Computed values

cubic MgLa₃O [Pm3̄m, #221], +2% uniaxial strain parallel to [001]; rSCAN; calculated band gap 0.00 eV